Calculated properties

According to DD-PBE0 on HSE06 geometries, Zn on Si's site next to Zn on Si's site in diamond cubic Si (space group Fd-3m) (charge +1, spin 1/2, about C2h symmetry, nucleus: Si with 4 Si at 2.33 to 2.36 Å, 3.81 Å from the atom with the most spin, mean of 4 alike) (remark: probably depends on the cell's size; sensitive to the k-mesh) has a spin-up minus spin-down electron count in the atom's Voronoi cell of 0.011 electrons.

At the r2SCAN on HSE06 geometries level, the V_C defect in 4H-silicon carbide (4H polytype, charge +1, spin 1/2, on the quasi-cubic site of C, about Cs symmetry, nucleus: Si with 3 C at 1.86 to 1.90 Å, 3.24 Å from the atom with the most spin, mean of 2 alike) shows a spin-up minus spin-down electron count in the atom's Voronoi cell of 0.147 electrons.

At the r2SCAN on HSE06 geometries level, H_i-Al_Hf in baddeleyite-type hafnium oxide (charge +1, spin 1/2, about C1 symmetry, nucleus: Hf with 7 O at 2.01 to 2.29 Å, 2.13 Å from the atom with the most spin) (remark: a lower, rearranged state exists) shows a spin-up minus spin-down electron count in the atom's Voronoi cell of -0.013 electrons.

According to HSE06, the Al_Si defect in alpha-quartz silica (charge +1, spin 1, about C2 symmetry, nucleus: Si with 4 O at 1.60 to 1.61 Å, 3.73 Å from the atom with the most spin, mean of 2 alike) (remark: HSE06, which gave the structure, may spread the hole too far) has a spin-up minus spin-down electron count in the atom's Voronoi cell of -0.001 electrons and a spin-up minus spin-down p occupation in the atom's PAW sphere of -0.001 electrons.

At the HSE06 level, Fe on Si's site in β-Si3N4 (space group P63/m) (charge -1, spin 5/2, about Cs symmetry, nucleus: Si with 4 N at 1.68 to 1.74 Å, 3.07 Å from the atom with the most spin) shows a spin-up minus spin-down electron count in the atom's Voronoi cell of 0.013 electrons, a spin-up minus spin-down s occupation in the atom's PAW sphere of 0.001 electrons, a spin-up minus spin-down p occupation in the atom's PAW sphere of 0.004 electrons and an atomic d spin population ρ_d (PAW sphere) of 0.005 electrons.

At the PBEsol on HSE06 geometries level, a vacancy of Si in Si2N2O (space group Cmc21) (charge +1, spin 1/2, about C1 symmetry, nucleus: Si with 1 O at 1.62 Å and 3 N at 1.72 to 1.73 Å, 4.3 Å from the atom with the most spin) (remark: the state is in doubt) shows a spin-up minus spin-down electron count in the atom's Voronoi cell of 0.000 electrons.